Computed values

ωB97M-V/SMD//B3LYP-D4 predicts that the transition state in the aqueous cleavage of the Si-O bond of Si(CH3)3-OSiH3 (a cluster model of a low-k organosilicate) by H3PO4 (3 further explicit waters, etchant at 1 mol/L, direct path with no adduct; at this point: Si-O forms, Si-O breaks and 3 H transfers) has a WBI of the Si–O bond to the leaving group of 0.44, an intrinsic atomic orbital partial charge on the central silicon atom of 1.50 e, an IAO charge on the leaving O of -0.91 e and a forming-bond Si–O Wiberg index of 0.23.

PBE0-D3(BJ) predicts that the gas-phase reaction SiMe3(nBu) → SiHMe3 + C4H8 (C4H8: 1-butene) has an absolute value of the TS imaginary frequency of 626 cm^-1, a C-H distance of the breaking bond at the TS of 1.743 Å, a Si-C distance of the breaking bond at the TS of 2.318 Å and an interatomic distance between silicon and hydrogen in the transition state, for the bond that forms of 1.618 Å.